DFT results

PBE0-D3(BJ) run on gaseous SnMe3(GeH3) finished: Sn-C bond length (central atom to ligand) = 2.150 Å, Sn-Ge bond length (central atom to ligand) = 2.602 Å, q_IAO of the central Sn = 0.96 e, Bader charge of the central Sn atom = 1.33 e